Simulation summary

CuAuGa2Te4 (copper gold gallium telluride) (I-42m, tetragonal) / r2SCAN+rVV10 / average Bader charge of Cu: 0.20 e / average Bader charge of Au: -0.29 e / average Bader charge of Ga: 0.68 e / average Bader charge of Te: -0.32 e